First-principles data

- Sr2Bi2O5 (P21/m, monoclinic), Mg substituting for Bi (site 1 of 2), on 1 of 8 sublattice sites: r²SCAN+D3(BJ) (remark: doubtful: it includes the strain energy of another functional's geometry) substitution energy -0.28 eV
- RuSn2 (I4/mcm, tetragonal), Be substituting for Sn, on 1 of 16 sublattice sites: LDA (remark: doubtful: it includes the strain energy of another functional's geometry) substitution energy 1.51 eV
- ordered In0.2Al0.8P (Cm, monoclinic), Mg substituting for In, on 1 of 5 sublattice sites: HSE06 (remark: doubtful: it includes the strain energy of another functional's geometry) substitution energy 0.74 eV
- MgRh2In (Fm-3m, cubic), Pt substituting for Rh, on 1 of 16 sublattice sites: r²SCAN+rVV10 (remark: doubtful: it includes the strain energy of another functional's geometry) substitution energy -0.51 eV
- BaAl2S2Se2 (Cccm, orthorhombic), P substituting for S, on 1 of 8 sublattice sites: mBEEF (remark: doubtful: it includes the strain energy of another functional's geometry) substitution energy 2.98 eV
- CuZnAs (F-43m, cubic), Cd substituting for Zn, on 1 of 8 sublattice sites: r²SCAN+SOC substitution energy 0.29 eV
- ScHfPd4Si2 (Amm2, orthorhombic), As substituting for Si (next to 6 Pd and 3 Sc), on 1 of 8 sublattice sites: PET-OMat-S (machine-learned potential) substitution energy 0.31 eV
- YbNi2B2C (I4/mmm, tetragonal), Ge substituting for C, on 1 of 5 sublattice sites: HSE06 substitution energy 2.16 eV
- Ir (I4/mmm, tetragonal), Nb at a substitutional site, on 1 of 36 sublattice sites: TM (remark: doubtful: it includes the strain energy of another functional's geometry) substitution energy -2.01 eV
- Hg4S2SeTe (I-42m), Bi substituting for Te, 1 in 4: PBEsol substitution energy 1.14 eV
- rhombohedral Bi, Sn at a substitutional site, on 1 of 32 sublattice sites: PBEsol (remark: doubtful) substitution energy 0.19 eV
- γ-TiAl (P4/mmm), Sb substituting for Ti, 1 in 16: PET-MAD-S 1.6 (machine-learned potential) substitution energy 0.98 eV
- Zr2TaSe6 (P-1, triclinic), As substituting for Se (next to 2 Ta and 1 Zr), on 1 of 24 sublattice sites: r²SCAN+D3(BJ) substitution energy 1.24 eV
- ordered Hg0.75Zn0.25Se (I-42m, tetragonal), Tl substituting for Hg (site 2 of 2), on 1 of 12 sublattice sites: HSE06 (remark: doubtful: it includes the strain energy of another functional's geometry) substitution energy 0.58 eV
- TiPt7 (C2/m, monoclinic), Mg substituting for Ti, on 1 of 4 sublattice sites: HSE06 substitution energy 1.20 eV
- Cu2HgSnS3Se (Cm, monoclinic), Cl substituting for Se, on 1 of 4 sublattice sites: PBEsol (remark: doubtful: it includes the strain energy of another functional's geometry) substitution energy -0.09 eV